r²SCAN+rVV10 run on Tl₃Ac₂BiS₆ in C2/m, monoclinic finished: electrons per atom (filled shells, Tl 6s) = 1.9, band centre from the valence band top (filled shells, Tl 6s) = -4.16 eV, electrons per atom (filled shells, Tl 6p) = 0.9, electrons per atom (filled shells, Bi 6s) = 2.0, band centre from the valence band top (filled shells, Bi 6s) = -9.89 eV, electrons per atom (filled shells, Bi 6p) = 2.1
r²SCAN+U run on Ni2Mn3O8 in Pmn21 finished: magnetic moment = 0.4 μB per atom
r²SCAN+U run on K₃CaPu₂O₆ in C2/m, monoclinic finished: electrons per atom (filled shells, O 2p) = 5.0, band centre from the Fermi level (filled shells, O 2p) = -3.96 eV
r²SCAN+rVV10 run on C13H14N2O2S in P21 finished: electron mass (at 16° from [10−1]) = 1.7 m_e, electron mass (along b) = 2.6 m_e, electron mass (at 13° from [101]) = 3.8 m_e
r2SCAN run on Ag2Au7Ga2 in Immm finished: absorption of a small sphere in water (400 to 700 nm) = 22 μm²/μm³, absorption of a small sphere in water (700 to 1350 nm) = 2.4 μm²/μm³
r2SCAN run on Ca₂Au₂InAl₃ in Cm, monoclinic finished: elastic constant (C44) = 70.5 GPa, elastic constant (C55) = 47.8 GPa, elastic constant (C66) = 39.7 GPa, elastic constant (C15) = -4.3 GPa, elastic constant (C25) = 2.4 GPa, elastic constant (C35) = -1.4 GPa
r2SCAN run on Ca₂AuZn₄Si₃ in P4̄m2, tetragonal finished: field gradient Vzz (Ca) = -1.04 ×10²¹ V/m², field gradient's asymmetry (Ca) = 0.90, quadrupole coupling size (Ca) = 1.02 MHz, highest NQR line (Ca) = 0.200 MHz
r2SCAN run on Sr₂LaRh₄Sb₃ in P4̄m2, tetragonal finished: formation energy = -0.8 eV per atom